cubic Al₂Au (space group Fm3̄m), chlorine trapped by the gold vacancy, nearest neighbors of Cl: 8 Al; PBEsol on rescaled r²SCAN geometries (remark: not checked against measurements; it has a very soft mode at the vacancy, so its vibrations are rough); Eb(Cl–vacancy) for interstitial Cl (positive = bound, incl. r²SCAN ZPE) 2.56 eV
ZrO₂:Ge (Pca2₁, Ge on 6.25% of cation sites), polar-phase (001) in-plane lattice, ε∥ = -1%, this phase in its lowest-energy epitaxial orientation, single quasirandom Zr₃₀Ge₂O₆₄ supercell; r²SCAN+rVV10 (remark: not checked against measurements); energy relative to the polar orthorhombic Pca2_1 film 0.0 meV per formula unit
Si–La pair (neutral atoms, isolated), lowest state found, E(AB) − E(A) − E(B); scalar-relativistic ωB97M-V (remark: not checked against measurements); two-body interaction energy at 0.25 Å separation 8258.7 eV; two-body interaction energy at 0.3 Å separation 5487.1 eV; two-body interaction energy at 0.35 Å separation 3725.8 eV; two-body interaction energy at 0.4 Å separation 2598.4 eV; two-body interaction energy at 0.45 Å separation 1877.4 eV; two-body interaction energy at 0.5 Å separation 1400.7 eV
monoclinic ZrO₂, F in an interstitial position, N↑ − N↓ equivalent to 1 μB at q = 0 and 0 μB at q = -1, higher-lying local minimum at q = 0; DD-r²SCAN (remark: the host also self-traps holes; from an extrapolated curve; such barriers missed their lab check, and real ones can be far lower); hole capture barrier Eb (classical, CCD, initial charge state q = -1) 0.01 eV
Sn substitutional at the O site of freestanding single-layer SnO; dielectric-dependent range-separated hybrid r²SCAN (remark: such values missed their lab check); ε(1-/2-) − Ev 3.74 eV; Ec − ε(1-/2-) 1.88 eV; CTL (-1/-2) w.r.t. vacuum -3.32 eV
substitutional S on the Si site at the coherent C54 TiSi₂(001)/O-terminated α-quartz SiO₂(0001) interface, one solute atom per 0.59 nm², matched at 1:1 surface cells, rotated by 0.1°, SiO₂ strained by -2.9% and -3.4%, with a the shortest axis and c the longest; GGA-PBEsol (remark: not checked against measurements; an idealized interface, with no sites tried inside the SiO2); energy change on moving the solute from a substitutional site in bulk TiSi₂ to the most stable segregation site -0.71 eV
uncoated TiN(100) substrate, ordered monolayer of the thiol C10H5F17S (R-SH → RS* + ½ H2, R = 1H,1H,2H,2H-perfluorodecyl), coverage 2.8 molecules nm⁻², 1 per surface cell; BEEF-vdW on rev-vdW-DF2 geometries (remark: not checked against measurements); ΔE_rxn per molecule (vs uncoated surface + gas, negative if favourable) -1.84 eV; work function of the unfunctionalized surface 3.15 eV
cyclo[CH(SiH3)CHCHCHCH] adsorbed on Sc/Si-terminated ScSi(010) (axes c < a < b); detailed balance with unit sticking on optB88-vdW//rev-vdW-DF2 (remark: the same calculation in rev-vdW-DF2 missed its lab check on binding energies; the program warned about an electronic state); log10 of the thermal desorption rate constant k_des in s⁻¹ at 200 °C -5.7; log10 of the thermal desorption rate constant k_des in s⁻¹ at 300 °C -1.6; log10 of the thermal desorption rate constant k_des in s⁻¹ at 400 °C 1.3